[PBEsol] Na2LiTlI4 (Cmmm), (010) plane strained biaxially by -1%: minimum optical phonon frequency ω_min at the Γ point (imaginary modes negative) = 30.74 cm^-1, one-third of the trace of the high-frequency dielectric tensor = 4.491, long-wavelength refractive index n_∞ averaged over polarisation directions = 2.119
[AM05] Cs2AuAs (Cmcm): minimum optical phonon frequency ω_min at the Γ point (imaginary modes negative) = 27.77 cm^-1
[HISS] Ti5Ru (Cmmm): minimum optical phonon frequency ω_min at the Γ point (imaginary modes negative) = 119.6 cm^-1
[PBEsol] La6Al2O (Fm-3m), +0.75% uniaxial strain along [110]: minimum optical phonon frequency ω_min at the Γ point (imaginary modes negative) = 15.37 cm^-1
[r2SCAN] Hf3ZrTi2Au3Cu3 (Cmm2), under uniaxial strain of +2.4% in the [001] direction: minimum optical phonon frequency ω_min at the Γ point (imaginary modes negative) = 55.97 cm^-1
[r²SCAN+D3(BJ)] gallium monosulfide (GaS) (Fmm2): minimum optical phonon frequency ω_min at the Γ point (imaginary modes negative) = 71.65 cm^-1
[SevenNet-l3i5+D3(BJ) (machine-learned potential)] LaInCu2O4 (P-3m1): minimum optical phonon frequency ω_min at the Γ point (imaginary modes negative) = 27.68 cm^-1
[PBEsol] MnAu4 (I4/m), in the TiAu4 lattice: minimum optical phonon frequency ω_min at the Γ point (imaginary modes negative) = 66.54 cm^-1
[PBEsol] Nb2MoZn (P4/mmm): minimum optical phonon frequency ω_min at the Γ point (imaginary modes negative) = 139.6 cm^-1
[PBEsol] HfTiN2O (I4mm): minimum optical phonon frequency ω_min at the Γ point (imaginary modes negative) = 174.1 cm^-1
[PET-OMat-S (machine-learned potential)] quaternary Heusler MnCoNiSn: minimum optical phonon frequency ω_min at the Γ point (imaginary modes negative) = 166.3 cm^-1
[r2SCAN] NiAlAs (F-43m), in the NiAlP lattice: minimum optical phonon frequency ω_min at the Γ point (imaginary modes negative) = 256.3 cm^-1